Computed values

| Crystal | Case | Method | Remark | Quadrupole coupling C_Q of ¹⁷O [MHz] | Field-gradient asymmetry η |
|---|---|---|---|---|---|
| melt-quenched amorphous InGaZnO₄ (quench rate 270 K/ps) | O atom (of a hydroxyl; neighbours Ga at 1.85 Å (which has 4 O), In at 2.21 Å (5 O); H at 0.967 Å; 0.97 Å from the defect) at interstitial H (charge +1; as a hydroxyl; nearest metals Ga at 2.5 Å, In at 2.7 Å, Zn at 3.0 Å, In at 3.2 Å and Ga at 3.6 Å) | HSE06 on r2SCAN geometries | such values missed their lab check; a learned potential made the glass; the sign means little, as η is near 1 | 7.21 | 0.94 |